Within DFT (r2SCAN), MgZnSnO4 (magnesium zinc tin oxide) (space group Imma, orthorhombic) is found to have a valence-band separation Ev1 − Ev2 of 0.01 eV.

Ag3IrBr2F6 (space group C2/m, monoclinic) was studied in DFT (r2SCAN), where its hull distance equals 0.0 meV per atom, its atomisation energy per atom equals 3.21 eV/atom, its D_calc equals 6.13 g/cc and its formation energy E_f calculated with spin–orbit coupling (SOC) equals -1.253 eV/atom.

Within DFT (r2SCAN), LiNbTeO6 (space group R3, rhombohedral) is found to have an occupation n_4d per Nb atom of 2.5, a band center ε_4d − E_VBM of occupied Nb states of -3.60 eV, an occupation n_5s per Te atom of 0.6, a band center ε_5s − E_VBM of occupied Te states of -9.37 eV, an occupation n_5p per Te atom of 1.2 and a band center ε_5p − E_VBM of occupied Te states of -5.50 eV.

the Er-Au compound ErAu3 (space group Pmmn, orthorhombic) was studied in DFT (r2SCAN), where its plasma frequency equals 4.85 eV, its Fermi-surface rms average of vF equals 7.39 ×10⁵ m/s, its ρ0 × λ equals 16.7 ×10⁻¹⁶ Ω m², its min. plasma freq. equals 4.44 eV, its plasma frequency along the direction where it is highest equals 5.06 eV and its electrical resistivity times electron mean free path (ρ·λ) for transport along the best axis equals 15.0 ×10⁻¹⁶ Ω m².